compound  case  method  remark  result
F on O's site in amorphous In-Zn oxide (In:Zn = 2:1)  at an O site originally bonded to In at 2.05 Å, In at 2.10 Å, In at 2.20 Å, In at 2.34 Å  HSE06 (relaxed in HSE06)  a learned potential made the glass; not checked against measurements; one site in one model  ΔE for filling V_O with ½F2 (q = 0 → +1, EF = E_CBM, negative if favorable) -5.00 eV; ΔE for filling V_O with ½F2 (q = +2 → +1, EF = E_CBM, negative if favorable) -3.45 eV
single F-for-O substitution in an amorphous oxide with cation composition In:Ga:Zn = 1:3:6  at an O site originally bonded to Zn at 1.97 Å, Zn at 1.97 Å, Zn at 1.98 Å, Zn at 2.07 Å  HSE06 (relaxed in HSE06)  a learned potential made the glass; not checked against measurements; one site in one model  ΔE for filling V_O with ½F2 (q = 0 → +1, EF = E_CBM, negative if favorable) -4.23 eV; ΔE for filling V_O with ½F2 (q = +2 → +1, EF = E_CBM, negative if favorable) -4.85 eV
single N-for-O substitution in an amorphous oxide with cation composition In:Ga:Zn = 1:3:2  at an O site originally bonded to Ga at 1.87 Å, In at 2.07 Å, In at 2.07 Å  HISS  a learned potential made the glass; not checked against measurements, and a related check on crystals missed; one site in one model  ΔE for filling V_O with ½N2 (q = 0 → -1, EF = E_CBM, negative if favorable) 0.41 eV; ΔE for filling V_O with ½N2 (q = +2 → -1, EF = E_CBM, negative if favorable) -1.91 eV
substitutional F on the O site in amorphous In-Zn-O (In:Zn = 1:5)  at an O site originally bonded to Zn at 1.94 Å, Zn at 1.94 Å, Zn at 2.03 Å, Zn at 2.14 Å  HSE06 (relaxed in HSE06)  a learned potential made the glass; not checked against measurements; one site in one model  ΔE for filling V_O with ½F2 (q = 0 → +1, EF = E_CBM, negative if favorable) -4.75 eV; ΔE for filling V_O with ½F2 (q = +2 → +1, EF = E_CBM, negative if favorable) -4.07 eV
substitutional F on the O site in amorphous In-Ga-O (In:Ga = 1:2)  at an O site originally bonded to Ga at 1.81 Å, Ga at 1.86 Å, In at 2.06 Å  DD-PBE0  a learned potential made the glass; not checked against measurements; one site in one model  ΔE for filling V_O with ½F2 (q = 0 → +1, EF = E_CBM, negative if favorable) -3.31 eV; ΔE for filling V_O with ½F2 (q = +2 → +1, EF = E_CBM, negative if favorable) -5.25 eV
substitutional Cl on the O site in amorphous In-Zn-O (In:Zn = 5:1)  at an O site originally bonded to Zn at 2.04 Å, In at 2.27 Å, In at 2.32 Å, In at 2.43 Å, In at 2.53 Å  r²SCAN  a learned potential made the glass; not checked against measurements; one site in one model  ΔE for filling V_O with ½Cl2 (q = +2 → +1, EF = E_CBM, negative if favorable) -1.46 eV
N on O's site in amorphous InGaZnO4  at an O site originally bonded to Ga at 1.89 Å, Zn at 1.95 Å, In at 2.12 Å  HSE06 (relaxed in HSE06)  a learned potential made the glass; not checked against measurements, and a related check on crystals missed; one site in one model  ΔE for filling V_O with ½N2 (q = 0 → -1, EF = E_CBM, negative if favorable) -0.20 eV; ΔE for filling V_O with ½N2 (q = +2 → -1, EF = E_CBM, negative if favorable) -0.31 eV
F on O's site in amorphous In-Zn oxide (In:Zn = 1:2)  at an O site originally bonded to Zn at 1.92 Å, Zn at 1.99 Å, Zn at 2.08 Å, In at 2.10 Å  HISS  a learned potential made the glass; not checked against measurements; one site in one model; a lower form of another sort isn't counted  ΔE for filling V_O with ½F2 (q = 0 → +1, EF = E_CBM, negative if favorable) -3.67 eV; ΔE for filling V_O with ½F2 (q = +2 → +1, EF = E_CBM, negative if favorable) -4.12 eV
F on O's site in amorphous In2O3  at an O site originally bonded to In at 2.06 Å, In at 2.13 Å, In at 2.21 Å, In at 2.44 Å  HISS  a learned potential made the glass; not checked against measurements; one site in one model  ΔE for filling V_O with ½F2 (q = 0 → +1, EF = E_CBM, negative if favorable) -4.49 eV
F on O's site in amorphous In-Ga-Zn oxide (In:Ga:Zn = 2:1:3)  mean over sites  HSE06 (relaxed in HSE06)  a learned potential made the glass; not checked against measurements; the sites that gave a value needn't be typical  ΔE for filling V_O with ½F2 (q = +2 → +1, EF = E_CBM, negative if favorable) -4.34 eV
substitutional F on the O site in amorphous In-Ga-O (In:Ga = 1:1)  at an O site originally bonded to Ga at 1.82 Å, In at 2.03 Å, Ga at 2.11 Å  HSE  a learned potential made the glass; not checked against measurements; one site in one model  ΔE for filling V_O with ½F2 (q = 0 → +1, EF = E_CBM, negative if favorable) -3.65 eV; ΔE for filling V_O with ½F2 (q = +2 → +1, EF = E_CBM, negative if favorable) -5.34 eV
F on O's site in amorphous In-Ga oxide (In:Ga = 2:1)  at an O site originally bonded to Ga at 1.90 Å, In at 2.03 Å, In at 2.18 Å  DD-PBE0  a learned potential made the glass; not checked against measurements; one site in one model  ΔE for filling V_O with ½F2 (q = 0 → +1, EF = E_CBM, negative if favorable) -4.24 eV; ΔE for filling V_O with ½F2 (q = +2 → +1, EF = E_CBM, negative if favorable) -4.51 eV